1. HfPtSi in Pnma, Sn substituting for Pt, 1 in 8: r2SCAN+rVV10 (remark: doubtful: it includes the strain energy of another functional's geometry) energy of substitution 4.06 eV
2. strontium orthostannate (Sr2SnO4) in No. 64, point defect Zr_Sr, 1 in 8: DFT (PBEsol) energy of substitution 0.33 eV
3. AuCu2Zn in I4/mmm, Pd substituting for Au, 1 in 8: PET-OMat-S (machine-learned potential) energy of substitution -0.39 eV
4. ZnIn6SiN8 in P-42m, Sn substituting for Si, 1 in 4: r2SCAN+rVV10 (remark: doubtful: it includes the strain energy of another functional's geometry) energy of substitution 2.87 eV
5. calcium orthostannate (Ca2SnO4) in No. 55, point defect Na_Sn, 1 in 4: DFT (PBEsol) energy of substitution 6.85 eV
6. In4GaAl3P8 in No. 8, point defect Ge_Al (site 2 of 2), 1 in 6: SevenNet-l3i5 (machine-learned potential) energy of substitution 1.28 eV
7. hexagonal GeSb4Te7 in P-3m1, Ni substituting for Ge, 1 in 4: rVV10 energy of substitution 0.87 eV
8. VPt7Ge2 in No. 139, point defect W_V, 1 in 5: DFT (PBEsol) energy of substitution 0.73 eV
9. cubic LaMn7O12, point defect Sn_Mn (4-fold site), 1 in 14: OFR2 (remark: doubtful: it includes the strain energy of another functional's geometry) energy of substitution 1.86 eV
10. Na2Ba2UO2S4 in No. 2, point defect Cl_O, 1 in 6: SevenNet-0+D3(BJ) (machine-learned potential) energy of substitution 1.92 eV
11. CaY2Al9 in R-3m, Sr substituting for Y, 1 in 8: PET-OMat-S (machine-learned potential) energy of substitution 0.90 eV
12. LaNi2In in Pmma, Mg substituting for In, 1 in 8: AM05 (remark: doubtful: it includes the strain energy of another functional's geometry) energy of substitution 0.55 eV
13. In2Al2As3Sb in P3m1, Se substituting for Sb, 1 in 4: DFT (r2SCAN) (remark: doubtful) energy of substitution -0.22 eV
14. InGaAl3Sb5 in No. 1, point defect Zn_Al (site 3 of 3), 1 in 9: DFT (r2SCAN) (remark: doubtful) energy of substitution 0.54 eV
15. scheelite-type hafnium germanate, point defect Pb_Ge, 1 in 4: hybrid DFT (HSE06) energy of substitution 3.86 eV
16. ordered Mg0.75Cd0.25Se in No. 215, point defect Sb_Se, 1 in 16: hybrid DFT (HSE06) energy of substitution 3.36 eV
17. Sr2CoAuN in No. 123, point defect Fe_Au, 1 in 6: DFT (PBEsol) energy of substitution 3.60 eV
18. 6R-tantalum diselenide in No. 160, point defect Y_Ta (site 1 of 2), 1 in 8: MACE-MPA-0 (machine-learned potential) (remark: doubtful: it includes the strain energy of another functional's geometry) energy of substitution -1.25 eV
19. wolframite-type magnesium molybdate in No. 13, point defect Pb_Mo, 1 in 4: hybrid DFT (HSE06) (remark: doubtful: it includes the strain energy of another functional's geometry) energy of substitution 8.88 eV
20. TiRhPdCu in Pmmm, Ta substituting for Ti, 1 in 8: MACE-MPA-0 (machine-learned potential) energy of substitution 0.78 eV
21. Pd6SnTe2 in No. 157, point defect Cl_Te, 1 in 12: MACE-MPA-0 (machine-learned potential) energy of substitution 0.82 eV
22. BaSrCa2Cu in No. 10, point defect Lu_Ba, 1 in 6: hybrid DFT (HSE06) energy of substitution 1.10 eV
23. W3Si5C8 in No. 8, point defect Ga_Si (site 5 of 5), 1 in 10: WC (remark: doubtful: it includes the strain energy of another functional's geometry) energy of substitution 1.43 eV
24. HfZrBi in No. 62, point defect Pb_Bi, 1 in 8: MS-B86bl (remark: doubtful: it includes the strain energy of another functional's geometry) energy of substitution 0.39 eV